Computed values

1. Zr2PbCaO6 in Amm2, at 8 GPa: RPBE directionally averaged hole effective mass (harmonic mean) 0.544 m_0
2. Al3GaZn6O12 in Cm: DFT-r2SCAN directionally averaged hole effective mass (harmonic mean) 1.301 m_0
3. Ti2LaKO6 in Fm-3m: DFT-PBEsol (remark: doubtful) directionally averaged hole effective mass (harmonic mean) 1.209 m_0
4. Cs2AgAlF6 in Fm-3m: rev-vdW-DF2 (remark: doubtful) directionally averaged hole effective mass (harmonic mean) 6.541 m_0